{"compound": "Ni-Au-Ga compound Ni4AuGa3", "space_group": "P4/mmm", "method": "OFR2", "density of states N(E) averaged over approximately EF ± 0.2 eV [states/eV per atom]": 0.573}